r2SCAN meta-GGA gives Mo at the Σ3 (112)[1-10] symmetric tilt grain boundary in fcc Cu (one solute atom per 0.63 nm²) (remark: this method missed its lab check) a solute binding energy at the most stable site relative to a substitutional site in bulk Cu, negative if bound of -0.22 eV. HSE06 hybrid DFT predicts that a Ga dangling bond (backed by three N) with added NH2 near the interface of Al2O3 on Al0.25Ga0.75N(0001) (Ga-face Al₀.₂₅Ga₀.₇₅N(0001)/Al₂O₃, interface no. 1, 0.8 Å on the Al₀.₂₅Ga₀.₇₅N side) (remark: one site in one model; the site was built around H, so may be tight; a lower structure may be missing; the passivant also bonds to other atoms; its depth differs with its charge; not checked against measurements) has an E_pass with N₂ and H₂ molecules, E_F at midgap of Al₀.₂₅Ga₀.₇₅N, negative means exothermic of -0.51 eV and a ΔE_r of passivation by NH₃ releasing 1/2 H₂ (ΔE_r < 0 exothermic), E_F = midgap of Al₀.₂₅Ga₀.₇₅N of 0.60 eV. r2SCAN+rVV10 gives the band of the Si-O stretch of O bonded to Ga and Si (mixed with the Ga-O stretch of O bonded to Ga and Si; 2 modes per cell) at the reacting site after the step O-H* + O-SiMe2(NMe2)* → (O)2SiMe2* + HNMe2 (earlier: SiMe2(NMe2)2 binds at O-H and loses NMe2 as HNMe2) on amorphous InGaZnO₄ slab bearing 6.9 OH per square nanometer of surface (cell area 1.2 nm²) (remark: not checked against measurements; one small patch, and a learned potential made the glass; the product may have lower forms) an infrared intensity I_⊥ (per cell, field perpendicular to the surface plane) of 140 km/mol. r2SCAN+rVV10 gives the band of the Ge-Si stretch of SiH3 bonded to Ge (one mode per cell) at the reacting site after the step SiH3Cl(g) → SiH3* + Cl* (at neighbouring atoms of two dimers in one row (bare Ge and bare Ge)) on otherwise H-covered Si(001)-2×1 (2.4 nm² cell) (remark: the product may have lower forms) an average length of the bonds undergoing the stretching vibration of 2.377 Å and a Cartesian spring constant between the bonded atoms along the internuclear axis of 8.5 eV/Å². B3LYP-D4/C-PCM with no outer waters predicts that aqueous [Sr(SO4)(OH)(H2O)5]⁻ (capped trigonal prismatic, singlet, ligand bound by 1 sulfuryl O; ligand, in any protonation state: sulfate) has a max. harmonic vib. freq. of 3848 cm^-1. r2SCAN+rVV10 predicts that a shorted FeCAP made of (001)-oriented Pca21 ZrO₂ and Nb(110) electrodes (ferroelectric thickness 8 cation layers, mismatch strain applied to the bcc Nb metal, abrupt junctions, one domain, P referred to centrosymmetric cubic fluorite) (remark: not checked against measurements) has an out-of-plane E-field in the film (negative if depolarizing) of -1.3 MV/cm. RPBE//r2SCAN+rVV10 predicts that the reaction NH2* → NH* + H* (decomposition of an adsorbed fragment; the group's H moves to a surface Ge atom that is three or more bonds from its site, and its N atom bonds to a surface Ge atom that is bonded to its site) at the two atoms of one dimer (Ge-NH2 and Ge-H) on otherwise clean germanium (001)-(2×1) surface (2.56 nm² surface cell) (remark: not checked against measurements) has an energy change of the reaction of 0.81 eV and an energy of reaction to the product, lowest-energy site found of 0.72 eV. HISS predicts that interstitial H near the interface of HfO2 on Ge(001) (3.8 Å into the amorphous HfO2 from interface 1, the upper (001) face of Ge against HfO2, bonded to 1 O at charge +1, bonded to 3 Hf at charge -1) (remark: one site in one model; shallow levels aren't counted; includes a wider rearrangement of the stack; its depth differs with its charge) has a most stable charge state over the full Ge bandgap of 1 e. harmonic transition-state theory on RPBE//rev-vdW-DF2 predicts that CH₂N(a) → CH₂(a) + N(a) on RuAl(110)-Al/Ru has a log10 of the forward rate constant in s⁻¹ at 200 °C of -3.5, a log10 of the forward rate constant in s⁻¹ at 300 °C of -0.5, a log10 of the forward rate constant in s⁻¹ at 400 °C of 1.6 and a log10(k_rev/s⁻¹) at 300 °C, per site at unit coverages of -1.8. HISS + one-dimensional multiphonon theory with HSE06 coupling gives a Sb substitutional on In (SbIn) in InP (net spin moment: 0 μB for charge +2, 1 μB for charge +1) (remark: other routes probably dominate; depends on where the coupling is taken; such values missed their lab check badly, and real capture can be far faster) a hole capture cross section by direct multiphonon emission at 300 K for the defect in charge state +1 of 2.1e-24 cm². r2SCAN+rVV10//rev-vdW-DF2 gives Al(acac) adsorbed on Al/Cu-terminated θ-CuAl2(101) (acac: acetylacetonate) (remark: the same calculation in rev-vdW-DF2 missed its lab check) a formation energy relative to Al(s), CH₄(g), H₂O(g) and H₂(g) of 3.72 eV. HSE06 ΔSCF on r2SCAN+rVV10 geometries predicts that a Mo atom (in a molecule with no bond to the surface; bonded to 4 N) of intact adsorbed Mo(NtBu)2(NMe2)2 on α-cristobalite SiO2(101) with 2.4 OSiMe3 and 2.4 OH per nm² (coverage 0.61 per nm²) (remark: not checked against measurements; one of several forms of this termination; less sure for a transition metal in a compound) has a core-level Mo 3d5/2 binding-energy shift (relative to Mo bonded to 4 N in gaseous Mo(NtBu)2(NMe2)2) of -0.63 eV. HSE06 hybrid DFT gives H interstitial defect in the vicinity of the orthorhombic HfO₂(100)/a-Al₂O₃ interface (site 6.3 Å deep in the orthorhombic HfO₂ from interface 2, bound to 1 O (charge +1) or to 2 Hf (charge -1)) (remark: one site in one model) a total spin magnetisation in charge state -1 of 0.00 Bohr magnetons, a nearest-neighbour distance of the H atom (H–Hf), q = -1 of 1.975 Å and a q_IAO(H), charge state -1 of -0.23 e. HSE06 hybrid DFT gives Ho-doped polar orthorhombic ZrO₂ (Pca2₁) with Ho on 18.8% of cation sites and charge-compensating vacancies on 4.69% of O sites (relaxed lattice parameters and positions (zero stress), one Zr₂₆Ho₆O₆₁ SQS, no configurational averaging) (remark: not checked against measurements; the polar phase is strongly distorted; a more distorted form of the stress-free polar phase is lower) an a-axis length of 5.247 Å, a lattice parameter b of 5.126 Å and a unit-cell dimension along the c axis of 5.162 Å. DFT (PBEsol) gives an ideal fcc Ir crystal (tension normal to (210) at 0 K, lateral lattice fixed, no shear, smallest cell so no slip is possible, tensile stress positive) an axial stress at an applied strain of 0% of -0.2 GPa, an axial stress at an applied strain of 3% of 18.1 GPa, an axial stress at an applied strain of 6% of 31.7 GPa, an axial stress at an applied strain of 9% of 41.2 GPa, an axial stress at an applied strain of 12% of 47.1 GPa and an axial stress at an applied strain of 15% of 49.8 GPa. DFT (PBEsol) predicts that nonpolar orthorhombic Pbcn HfO₂ co-doped with 3.12% La on the cation sublattice and 1.56% H on the anion sublattice (relaxed lattice parameters and positions (zero stress), one Hf₃₁LaO₆₃H SQS, no configurational averaging) (remark: not checked against measurements) has an energy relative to the polar orthorhombic Pca2_1 phase of 64.8 meV per formula unit.